amorphous In-Ga-Zn oxide (In:Ga:Zn = 1:4:1), Ga atom (bonded to 4 O; 3.80 Å from the defect) at an O vacancy (charge 0; the missing O was bonded to 3 Ga; nearest metals Ga at 1.5 Å, Ga at 1.7 Å, Ga at 2.5 Å, Ga at 3.3 Å and Ga at 3.5 Å) / r²SCAN (remark: not checked against measurements; a learned potential made the glass; with the core hole its sign may differ) / Ga 1s XPS binding energy shift (initial-state approximation) referenced to the mean of all Ga sites in the defect-free film -0.26 eV / initial-state contribution to the Ga 1s binding energy shift, referenced to the same atom with no defect present -0.12 eV
the reaction Ir(CH2CHCHCH2)Cp(g) → Ir(s) + 9/2 C2H2(g) + H2(g) / r2SCAN+rVV10//rev-vdW-DF2 (remark: this method missed its lab check, putting depositions too far uphill) / electronic contribution to the reaction energy 9.44 eV / reaction free energy ΔG(T = 200 °C, pi = 1 bar for each gas) 5.39 eV / reaction free energy ΔG(T = 300 °C, pi = 1 bar for each gas) 4.66 eV / reaction free energy ΔG(T = 400 °C, pi = 1 bar for each gas) 3.93 eV
Ta_i in amorphous Ru₇₂B₂₈, starting positions at the largest voids, after relaxation, mean over sites / RPBE on r2SCAN geometries (remark: not checked against measurements; a learned potential made the glass; other atoms move most in some hops; some hops end in hardly any well) / E_sol at the saddle point of the easiest hop, referenced to bulk Ta 1.82 eV
clean (001) face of HfO₂ in the monoclinic phase, Cl atom (bonded to Cl, and to Hf of the surface) of intact adsorbed Cl2, at a coverage of 0.95/nm² / r2SCAN on r2SCAN+rVV10 geometries (remark: the surface is metastable, as it has a lower form; partly dissociated, with a bond stretched by over 18%; at best metastable, as a reacted form is lower; a bond of the surface opens) / ground-state Bader charge of Cl -0.41 e / Bader charge of Cl with the core hole (hole charge included) 0.13 e / number of electrons gained by the adsorbate on core-hole formation from Bader analysis, which overestimates the charge transfer 0.41